DFT results

Y-doped polar orthorhombic HfO2 (Pca2₁) with Y on 12.5% of cation sites and charge-compensating vacancies on 3.12% of O sites ((001) film, 0% epitaxial strain, one Hf28Y4O62 SQS supercell) was studied in DFT-r2SCAN (remark: not checked against measurements), where its calculated electronic band gap (counting any defect levels) equals 4.34 eV.
Within DD-PBE0 on r2SCAN+rVV10 geometries, TiO2:Ba (rutile, 2 Ba_Ti + 2 V_O in 8 f.u.) (stress-free C2 structure, lowest-energy arrangement identified) (remark: not checked against measurements; the rutile cell is probably only metastable; the rutile cell is partly reconstructed; functionals give different space groups; the structure is a saddle, not a minimum) is found to have a calculated electronic band gap of 4.93 eV.
Ga-doped m-Hf0.5Zr0.5O2 (P21/c), 12.5 cat% Ga, with 3.12% compensating O vacancies (lattice-matched to the polar phase's (001) plane under +2% biaxial strain, own minimum-energy orientation, cation disorder from a single Hf14Zr14Ga4O62 SQS) was studied in r2SCAN+rVV10 (remark: not checked against measurements), where its calculated electronic band gap (counting any defect levels) equals 4.18 eV.
rutile TiO2 with 1 Ca for Ti and 1 O vacancy in 12 formula units (lowest arrangement found, stress-free, space group Pm) was studied in HSE06 on r2SCAN+rVV10 geometries (remark: not checked against measurements; the rutile cell is partly reconstructed; the rutile cell can't hold a distortion that may lower it), where its calculated electronic band gap equals 3.62 eV.
Within r2SCAN+rVV10, wurtzite-type AlN containing Zr at 6.25% of cation sites and charge-balancing cation vacancies at 2.08% of cation sites ((0001) film, -1% epitaxial strain, one Al44Zr3N48 SQS supercell) (remark: the same calculation in HSE06 missed its lab check) is found to have a calculated electronic band gap (counting any defect levels) of 2.85 eV.
Within DFT-HSE06, (Mg, V)-codoped w-AlN with Mg on 25% and V on 12.5% of cation sites (fully relaxed, single Al30Mg12V6N48 SQS) (remark: this method missed its lab check) is found to have a calculated electronic band gap (counting any defect levels) of 1.57 eV.
Within DFT-PBEsol, charge-compensated Y-doped tetragonal Hf0.5Zr0.5O2 (P42/nmc) with Y on 12.5% of cation sites and vacancies on 3.12% of O sites (fully relaxed, single Hf14Zr14Y4O62 SQS) (remark: not checked against measurements; the tetragonal cell is distorted, and is tetragonal only on average) is found to have a calculated electronic band gap (counting any defect levels) of 4.02 eV.
titanium-doped ZrO2 in the polar Pca2_1 phase, Ti on 3.12% of cation sites (fully relaxed, single Zr31TiO64 SQS) was studied in DFT-HSE06 (remark: not checked against measurements), where its calculated electronic band gap (counting any defect levels) equals 4.82 eV.
Within DD-PBE0 on r2SCAN+rVV10 geometries, a perovskite cell of 4 SrTiO3 units with 1 of its titanium atoms replaced by zirconium (pseudomorphic (110) layer, equibiaxial strain -2%, crystal symmetry P1) (remark: not checked against measurements; for one orientation of the dopants) is found to have a calculated electronic band gap of 4.00 eV.
o-Hf0.5Zr0.5O2 (Pca2₁, polar) with 3.12% of O sites vacant and uncompensated ((001) film, +2% epitaxial strain, one Hf16Zr16O62 SQS supercell) was studied in HSE06 on r2SCAN+rVV10 geometries (remark: not checked against measurements), where its calculated electronic band gap (counting any defect levels) equals 2.27 eV.
Ge-doped layered hexagonal AlN with charge-compensating cation vacancies (Ge on 6.25%, vacancies on 2.08% of cation sites), layers held flat (fully relaxed, single Al44Ge3N48 SQS) was studied in DFT (LDA) (remark: the same calculation in HSE06 missed its lab check), where its calculated electronic band gap (counting any defect levels) equals 2.90 eV.
Within HSE06 on r2SCAN+rVV10 geometries, polar orthorhombic (Pca21) ZrO2 with N on 3.12% of the anion sites and compensating vacancies on 1.56% of the O sites ((111) film at -2% biaxial strain, Zr32O61N2 cell) (remark: not checked against measurements) is found to have a calculated electronic band gap (counting any defect levels) of 4.75 eV.
Within HSE06 on r2SCAN+rVV10 geometries, h-BN-like bulk AlN (layers kept flat) with 8.33 cat.% B filling consecutive basal planes one at a time (Al44B4N48 supercell, cell shape and volume relaxed to zero stress) (remark: this method missed its lab check) is found to have a calculated electronic band gap (counting any defect levels) of 4.20 eV.
Ni-doped polar orthorhombic ZrO2 (Pca2₁) with Ni on 6.25% of cation sites and charge-compensating vacancies on 3.12% of O sites (fully relaxed, single Zr30Ni2O62 SQS) was studied in DFT (LDA) (remark: not checked against measurements), where its calculated electronic band gap (counting any defect levels) equals 0.44 eV.
Within HSE06 on r2SCAN+rVV10 geometries, a bilayer of α-In2Se3 (fourfold side down) in AbBcA CaAbC stacking (sites labeled bottom to top, uppercase for anions and lowercase for cations) (remark: not checked against measurements; a layer's own planes slip at some shifts, so it may keep its form only by symmetry) is found to have a calculated electronic band gap of 0.20 eV.
titanium-doped Hf0.5Zr0.5O2 in the polar Pca2_1 phase, Ti on 6.25% of cation sites ((001) film, 0% epitaxial strain, one Hf15Zr15Ti2O64 SQS supercell) was studied in HSE06 on r2SCAN+rVV10 geometries (remark: not checked against measurements), where its calculated electronic band gap (counting any defect levels) equals 4.67 eV.